DFT results

O interstitial near the a-Al$_2$O$_3$/β-Ga$_2$O$_3$($\bar{2}$01) interface, 4.2 Å into the β-Ga2O3 from interface 1, bonded to 2 O at charge +2, bonded to 3 Ga at charge -2 / HSE (remark: one site in one model; shallow levels aren't counted; its depth differs with its charge) / stable charge state at E$_F$ = VBM of β-Ga$_2$O$_3$: 2 e / favoured charge state q at E$_F$ = E$_{CBM}$ of β-Ga$_2$O$_3$: -2 e
interstitial H near the interface of amorphous SiO2 on β-Ga2O3(010), 5.3 Å into the β-Ga2O3 from interface 2, bonded to 1 O at charge +1, bonded to 1 O at charge -1 / HISS (remark: one site in one model; shallow levels aren't counted; the H stays a proton, with its electrons on the stack's own atoms) / stable charge state at E$_F$ = VBM of β-Ga$_2$O$_3$: 1 e / favoured charge state q at E$_F$ = E$_{CBM}$ of β-Ga$_2$O$_3$: -1 e